Calculated properties

- hexagonal Ba1 Sn3 in P63/mmc, (10-11) face: r2SCAN meta-GGA surface energy 0.35 J/m2
- rhombohedral Bi16 Lu15 O48 Ta1 in R3: r2SCAN meta-GGA volume 15.2 Å³/atom
- BaMg11Al in C2/m: r2SCAN, harmonic lowest optical phonon at Γ (negative if imaginary) by r2SCAN 91 cm⁻¹, highest phonon at Γ without the LO shift by r2SCAN 326 cm⁻¹, lowest phonon among the waves that double the cell (negative if imaginary) by r2SCAN 52 cm⁻¹, most imaginary phonon (negative, or 0 if there is none) by r2SCAN 0 cm⁻¹, top of the phonon spectrum by r2SCAN 332 cm⁻¹, mean phonon frequency by r2SCAN 171 cm⁻¹
- wurtzite-derived MnGeN2, interstitial fluorine: r2SCAN meta-GGA (remark: with the framework broken) binding energy of one added F atom 0.68 eV
- cubic Al3 As4 Ga1 in P-43m, interstitial sodium: a hydrogen-like model (on r2SCAN's band mass) (remark: a hydrogen-like estimate) defect's donor level by DD-RSH-CAM, below the conduction-band bottom 0.02 eV, defect's deepest level by DD-RSH-CAM, from the nearer band edge 0.02 eV
- trigonal Cd5 S1 Se4 in P3m1, bismuth at the sulfur position: the study of a defect (r2SCAN+rVV10, along one configuration coordinate) width of the defect's emission band at half its height, at 300 K 0.31 eV, defect's Huang-Rhys factor 14.9
- Hf2Se3S3 in Pm, (001) surface: r2SCAN+rVV10 surface energy 0.16 J/m2
- triclinic Bi14 O24 W1 in P1, titanium at the bismuth position: r2SCAN, against HSE06's band edges defect's donor level, below the conduction-band bottom 0.67 eV, defect's acceptor level, above the valence-band top 3.32 eV, defect's deepest level, from the nearer band edge 0.67 eV, peak of the defect's emission 2.21 eV, defect's classical barrier to capture 1.34 eV
- rhombohedral As1 S1 Sc2 in R-3m, interstitial silicon: r2SCAN meta-GGA change of the cell's net moment with one Si atom added 0.00 μB
- orthorhombic In32 S15 Se32 Te1 in Imm2: HSEsol theoretical band gap 2.23 eV
- trigonal Ca1 N3 Ti2 in P-3m1, (01-13) face: r2SCAN meta-GGA work function 2.43 eV
- orthorhombic P1 Ru1 V1 in Pnma: r2SCAN meta-GGA density 7.64 g/cm³, energy above competing phases -65 meV/atom, cohesive energy 5.58 eV/atom, states at Fermi level 0.26 per eV per atom
- tetragonal In2 O6 Te1 in P42/mnm: the study of doping limits (r2SCAN, against HSE06's band edges) n-type doping limit below the conduction-band bottom -1.546 eV, p-type doping limit above the valence-band top 1.28 eV
- Ba2(O2)F2 in C2/m: HSE06 hybrid DFT theoretical least direct gap 5.06 eV
- Ta3Pd in Pm-3n: r2SCAN meta-GGA theoretical band gap 0.00 eV
- monoclinic La7 O48 Rb24 Re1 Sb16 in Cm: r2SCAN meta-GGA density 4.84 g/cm³, energy above competing phases 40 meV/atom, cohesive energy 4.44 eV/atom
- hexagonal Co1 Ir1 Ta1 in P63/mmc: r2SCAN meta-GGA energy of the cheapest swap of two unlike atoms 0.65 eV
- tetragonal Ag2 Ga1 Te4 Tl1 in I-4, (100) face: the study of adsorption in HSE06+D4 (starting from r2SCAN's structures) (remark: at this coverage) adsorption energy of H by HSE06+D4 0.45 eV
- tetragonal As16 Hg1 Sn8 Zn7 in I-4, (114) face: r2SCAN meta-GGA surface energy 0.67 J/m2
- monoclinic Nb1 O4 Ta1 in P21: HSEsol formation energy -2.77 eV/atom
- orthorhombic Cu6 Sm3 Sn5 in Immm, (031) face: r2SCAN meta-GGA work function 3.59 eV
- orthorhombic In2 P4 Sr3 in Pnnm: G0W0 from r2SCAN theoretical band gap by G0W0 1.54 eV
- monoclinic Ba2 In1 Se4 in P21/c: r2SCAN+rVV10 density 5.30 g/cm³, energy above competing phases 2 meV/atom, cohesive energy 4.23 eV/atom
- rhombohedral K1 S2 Sm1 in R-3m: HSE06 hybrid DFT (remark: 4f levels left out) theoretical band gap 3.14 eV